Rh2InTe (space group No. 14) by r2SCAN+rVV10 → formation energy -0.4 eV per atom
NiTiTeO6 (space group No. 102) by r2SCAN → formation energy -1.9 eV per atom
rhombohedral BiFeO3 (space group R3c) by HSE06 → formation energy -1.4 eV per atom
Mg5O2(AsO4)2 (space group No. 2), spin-unpolarized by r2SCAN+U+rVV10 → formation energy -2.4 eV per atom
V3GaC2 (space group No. 194) by PBEsol → formation energy -0.6 eV per atom
K2Cu(CO3)2 (space group No. 43) by r2SCAN+rVV10 → formation energy -1.6 eV per atom
CeB2C (space group R-3m), no spin by r2SCAN → formation energy -0.6 eV per atom
Sc5Ni2Sb (space group I4/mcm) by r2SCAN → formation energy -0.6 eV per atom
Fe9Ge (space group No. 12) by r2SCAN → formation energy -0.1 eV per atom
CaZnSi (space group No. 194) by r2SCAN → formation energy -0.5 eV per atom
K2NiF4-type Sr2CrO4 by r2SCAN → formation energy -2.8 eV per atom
Li2BeCl4 (space group No. 62) by r2SCAN → formation energy -1.9 eV per atom; vs observed: Li2BeCl4 (phase not stated): formation enthalpy -1320 kJ/mol (298 K)